DFT results

compound & space group & system & theory & remark & maximum zone-center phonon frequency (no LO-TO splitting) [1/cm] \\
\hline
InGa2AlAs4 & Amm2 & -3% uniaxial strain along [100] & HSE06 & without LO-TO splitting & 363 \\
cubic TiGe & #198 & on the lattice of CrGe & MACE-MPA-0 (machine-learned potential) & without LO-TO splitting & 389 \\
CSi9 & I-4 & - & GFN1-xTB (tight binding) & without LO-TO splitting & 522 \\
tetragonal Y4AgCd & #123 & - & GGA-PBEsol & without LO-TO splitting & 137 \\
Sr2PdAg & P4/mmm & - & HISS & without LO-TO splitting & 138 \\
rhombohedral Cd3Zn2Se2Te3 & #160 & -1.5% biaxial strain in the (0001) plane & Stillinger-Weber (force field) & without LO-TO splitting & 297 \\
tetragonal Ba2Mg2As2O & #139 & - & r²SCAN & without LO-TO splitting & 398 \\
trigonal Nb2C & #164 & - & LDA & without LO-TO splitting & 639 \\
rhombohedral ordered In0.25Al0.75N & #160 & - & GGA-PBEsol & without LO-TO splitting & 819 \\
Rb2K2BeAsP & R3m & - & r2SCAN+D4 & without LO-TO splitting & 841 \\
monoclinic Ba2N2H & #15 & +2% biaxial strain in the (001) plane, other dimensions held & SevenNet-0 (machine-learned potential) & without LO-TO splitting & 1329 \\
L21 MnCo2Si & - & -0.5% biaxial strain in the (001) plane & HSE06 & without LO-TO splitting & 320 \\
RhPdZnAl & P4mm & at 12 GPa & HSE06 & without LO-TO splitting & 367 \\
Li2TiCl6 & R-3 & - & SevenNet-l3i5+D3(BJ) (machine-learned potential) & without LO-TO splitting & 377 \\
orthorhombic ordered Hf1.5Zr0.5N & #38 & - & r²SCAN & without LO-TO splitting & 557 \\
orthorhombic TaPd5 & #65 & +0.8% biaxial strain in the (010) plane & HSE06 & without LO-TO splitting & 214 \\